## CuAu-I ordered In0.5Ga0.5As (P-4m2)
optB88-vdW results
shear modulus (Hill average): 28.77 GPa
Young's modulus (Hill average): 73.06 GPa
elastic constant C11: 97.19 GPa
elastic constant C12: 22.28 GPa
elastic constant C13: 39.21 GPa
elastic constant C33: 80.35 GPa

## Ni9Al2Ge (P-3m1)
WC results
magnetic moment: 0.00 μB/atom